Experimentally, unstrained AlFe3 (Fm-3m) has a saturation moment per atom of 1.3 μB.
Task: estimate the MS-B86bl result for D03 AlFe₃ (ε_[110] = -0.75%, uniaxial) (remark: doubtful: the cells may differ in a second way, such as a distortion that only some of them made, so their differences needn't come from the stated change).
Answer: net moment 1.7 μB/atom

Task: estimate the HSE06 result for tetragonal RhLi₃O₄ (I4/mmm).
Answer: net moment 0.3 μB/atom

Task: estimate the PBEsol result for tetragonal Hf₂Pr₂O₅S₂ (I4/mmm).
Answer: net moment 0.4 μB/atom

Q: What does r2SCAN give for cubic Ga₄Mn₈TiTa₃ (Pm3̄m) (lattice fixed to that of Ta₃TiMn₈Al₄) (remark: doubtful: a control may not isolate what it is meant to, or may not be quite as described)?
A: The net moment is 1.1 μB/atom.

Task: estimate the r2SCAN result for tetragonal Rh₂MnTi (P4/mmm) (lattice fixed to that of TiMnCo₂).
Answer: net moment 1.2 μB/atom

Q: What does HISS give for cubic Cu₇Fe (Fm3̄m) (remark: not the ground state)?
A: The net moment is 0.4 μB/atom.

Task: estimate the WC result for cubic AlCoRuNb (F4̄3m).
Answer: net moment 0.2 μB/atom

Q: What does mBJ give for orthorhombic MnGeO₂ (Cmc2₁)?
A: The net moment is 0.0 μB/atom.

Task: estimate the PBEsol result for orthorhombic CoMn₅Si₆ (Immm) (remark: not the ground state).
Answer: net moment 0.7 μB/atom

Q: What does vdW-DF-cx give for tetragonal Ir₄Mn₅ (I4/mmm) (at p = 3 GPa) (remark: not the ground state; doubtful)?
A: The net moment is 0.8 μB/atom.

Q: What does AM05 give for orthorhombic Au₃FeF₇ (Cmmm)?
A: The net moment is 0.4 μB/atom.

Task: estimate the HSE06 result for monoclinic CrCl₂ (P2₁).
Answer: net moment 0.0 μB/atom